Task: estimate the r2SCAN+rVV10 result for a C atom (in CO; bonded to O, and to 3 Cu of the surface; one of 2 alike) of the adsorbed product of the step Co(C5H5)(CO)* → Co(C5H5)* + CO* (earlier: CoCp(CO)2 dissociates at its bond to CO) on Cu(111) (clean surface) (coverage = 1.14/nm2) (remark: may be in another magnetic state; the product may have lower forms).
Answer: bond length d(C-O) 1.17 Å, shortest C–Cu_surf bond distance 2.02 Å, max. C-Cu bond length (adsorbate-substrate) 2.03 Å and vertical distance above the highest heavy atom of the adsorbate-free surface 1.5 Å

Task: estimate the r2SCAN+rVV10 result for a C atom (bonded to O and Co, and to O of the surface) of intact adsorbed CoCp(CO)2 on bare m-HfO2(-111) surface (coverage = 0.76/nm2).
Answer: bond length d(C-O) 1.29 Å, bond length d(C-Co) 1.85 Å, adsorbate–surface C–O bond length 1.34 Å and vertical distance above the highest heavy atom of the adsorbate-free surface 1.1 Å

Q: What does r2SCAN+rVV10 give for a C atom (in C5O5W; bonded to O and W, and to Pd of the surface; one of 3 alike) of reacted W(CO)6 (split into C5O5W (on Pd) and CO (on Pd)) on Pd(111) (clean surface) (coverage = 0.95/nm2) (remark: other products may be lower)?
A: The bond length d(C-O) is 1.16 Å, the bond length d(C-W) is 2.10 Å, the adsorbate–surface C–Pd bond length is 2.14 Å and the vertical distance above the highest heavy atom of the adsorbate-free surface is 2.4 Å.

Task: estimate the r2SCAN+rVV10 result for a C atom (in C5H7O2; bonded to O and 2 C; one of 2 alike) of reacted acetylacetone (enol) (split into C5H7O2 (on Ga) and H (on O)) on OH-terminated β-Ga2O3(010) with 5.8 terminal and 5.8 bridging hydroxyls per nm² (coverage = 0.73/nm2) (remark: other products may be lower).
Answer: bond length d(C-O) 1.28 Å, length of the shortest carbon–carbon bond 1.41 Å, largest bonded C–C distance 1.50 Å and vertical distance above the highest heavy atom of the adsorbate-free surface 1.0 Å

Task: estimate the r2SCAN+rVV10 result for a C atom (bonded to O and Mo, and to 3 Ta of the surface; one of 4 alike) of intact adsorbed Mo(CO)6 on Ta(110) (clean surface) (coverage = 0.81/nm2).
Answer: bond length d(C-O) 1.39 Å, bond length d(C-Mo) 2.33 Å, shortest C–Ta_surf bond distance 2.10 Å, max. C-Ta bond length (adsorbate-substrate) 2.31 Å and vertical distance above the highest heavy atom of the adsorbate-free surface 1.4 Å